Task: estimate the PBEsol on r²SCAN geometries result for Ni at the N position (Ni$_{\mathrm{N}}$) in niobium nitride in P$\bar{6}$m2 (rich limits from the elemental reference phases or the onset of spontaneous vacancy formation, neglecting secondary compound phases) (remark: not checked against measurements).
Answer: solution energy of Ni under Nb-rich conditions, relative to bulk Ni 4.61 eV and solution energy of Ni under N-rich conditions, relative to bulk Ni 7.28 eV

Task: estimate the r²SCAN+rVV10 result for the band of the symmetric C-H stretch of CH3 bonded to C (one mode per cell) at the reacting site after the step EtSH → SEt* + H* (EtSH dissociates at a bond to H) on W(110) with no preadsorbed species (1.1 nm² supercell) (remark: the product may have lower forms).
Answer: average length of the stretching bonds 1.093 Å and bond-parallel Cartesian force constant k$_{∥}$ between the two bonded atoms 29.9 eV/Å²

Task: estimate the HSE06 result for Cr at the Si position (Cr$_{\mathrm{Si}}$) in sinoite (disilicon dinitride oxide) (charge 0, spin 1, about C1 symmetry, nucleus: O with 1 Si at 1.63 Å and 1 Cr at 1.73 Å, 1.73 Å from the atom with the most spin).
Answer: principal component of A(¹⁷O) with the smallest absolute value 0.32 MHz, ¹⁷O A-tensor eigenvalue of intermediate magnitude 2.75 MHz, ¹⁷O principal hyperfine coupling constant (largest in magnitude) 7.98 MHz and A$_{iso}$^core(¹⁷O) -0.01 MHz

Task: estimate the r²SCAN with a full core hole result for an O atom (of a hydroxyl; neighbours Ga at 2.10 Å (which has 6 O), In at 2.13 Å (6 O), In at 2.33 Å (5 O); H at 0.980 Å; 0.98 Å from the defect) at interstitial H (charge +1; as a hydroxyl; nearest metals Ga at 2.3 Å, In at 2.4 Å, Ga at 2.5 Å, In at 2.7 Å and Ga at 2.8 Å) in amorphous In-Ga mixed oxide with a molar In-to-Ga ratio of 1:5 (1 eV broadening applied, energy calibrant: measured ZnO peak) (remark: not checked against measurements; a learned potential made the glass).
Answer: X-ray absorption cross-section σ at O K-edge peak 1 of 3 0.60 Mb, O K-edge XAS peak cross-section (peak 2 of 3) 1.41 Mb and O K-edge XANES intensity at the top of peak 3 of 3 (as a cross section) 1.11 Mb